r2SCAN run on (11-20)-oriented trigonal ordered AlAs0.5Sb0.5 surface (#156), 6.3 Å film finished: E_surf = 0.65 J/m²
PBEsol run on tetragonal AgZr3 (#123), Sc atom occupying a Zr lattice site (site 1 of 2), under -1% of biaxial strain in the (001) plane, 16.7% Sc finished: electronic density of states near the Fermi level (within about 0.4 eV) = 1.302 states/eV per atom